First-principles data

Compound  Symmetry  Functional  Result
Eu1 Li3 Sb2  P-3m1  r2SCAN+rVV10  largest atom-resolved magnetic moment 6.70 μ_B; magnetization 0.00 T; Fermi-level spin polarization magnitude 0.0 %; energy by which FM order is favored over the best competing order -8 meV per magnetic atom
FeOsIr  Amm2  r2SCAN  largest atom-resolved magnetic moment 2.88 μ_B; magnetization 0.00 T; Fermi-level spin polarization magnitude 0.0 %; energy by which FM order is favored over the best competing order -120.4 meV per magnetic atom
Mn3IrPd2  P4/mmm  PBE  largest atom-resolved magnetic moment 3.73 μ_B; magnetization 0.00 T; Fermi-level spin polarization magnitude 0.0 %; energy by which FM order is favored over the best competing order -310 meV per magnetic atom
Ga9 Pd2 U3  Immm  r2SCAN  largest atom-resolved magnetic moment 2.67 μ_B; magnetization 0.00 T; Fermi-level spin polarization magnitude 0.0 %; energy by which FM order is favored over the best competing order -8 meV per magnetic atom
Cr1 Ni1 O4  Cmcm  r2SCAN  largest atom-resolved magnetic moment 1.57 μ_B; magnetization 0.00 T; energy by which FM order is favored over the best competing order -15 meV per magnetic atom
MnICl  Pmn21  r2SCAN+U+rVV10  largest atom-resolved magnetic moment 4.48 μ_B; magnetization 0.00 T; energy by which FM order is favored over the best competing order -23 meV per magnetic atom
Ag1 Cr1 K2 Te2  Pccm  r2SCAN  largest atom-resolved magnetic moment 4.09 μ_B; magnetization 0.00 T; energy by which FM order is favored over the best competing order -149 meV per magnetic atom
Br3 Eu1 Rb1  Pnma  r2SCAN  largest atom-resolved magnetic moment 6.90 μ_B; magnetization 0.43 T; energy by which FM order is favored over the best competing order 1 meV per magnetic atom